Calculated properties

simmonsite (Na2LiAlF6), (010) surface
functional: r2SCAN+rVV10
surface energy σ: 0.74 J m-2

NaLi2Ag2(100) surface [P4/mmm]
functional: r2SCAN meta-GGA
surface energy σ: 0.38 J m-2

Hf2ZrCo9(01-12) surface [R-3m]
functional: r2SCAN meta-GGA
surface energy σ: 2.36 J m-2

Sb2TeSe2(40-1) surface [C2/m]
functional: r2SCAN+rVV10
remark: perhaps lowered by a distortion
surface energy σ: 0.29 J m-2

Co5B2P(213) surface [I4/mcm]
functional: r2SCAN meta-GGA
surface energy σ: 2.05 J m-2

Sr5Si7(10-10) surface [P-62m]
functional: r2SCAN+rVV10
surface energy σ: 0.92 J m-2

A15 V3As [Pm-3n], (321) surface
functional: r2SCAN meta-GGA
surface energy σ: 2.43 J m-2

SrPd2Bi2(013) surface [P2_1/m]
functional: r2SCAN+rVV10
surface energy σ: 0.82 J m-2

FeCo5Al4(11-20) surface [R-3m]
functional: r2SCAN meta-GGA
surface energy σ: 2.39 J m-2

Nb3Mo(210) surface [Fm-3m]
functional: r2SCAN meta-GGA
surface energy σ: 2.66 J m-2

MgCdTe2 [P-4m2], (100) surface
functional: r2SCAN meta-GGA
surface energy σ: 0.33 J m-2

CaPtP(10-12) surface [P6_3/mmc]
functional: r2SCAN+rVV10
surface energy σ: 1.13 J m-2

LiRhHfO4(101) surface [Imma]
functional: r2SCAN meta-GGA
surface energy σ: 1.42 J m-2

BaTiSe3(10-10) surface [P6_3/mmc]
functional: r2SCAN+rVV10
surface energy σ: 0.39 J m-2

ErNi4P2 [P42/mnm], (201) surface, no spin
functional: r2SCAN meta-GGA
surface energy σ: 1.77 J m-2

KSc(SO4)2(001) surface [C2/m]
functional: r2SCAN+rVV10
remark: may be polar
surface energy σ: 1.21 J m-2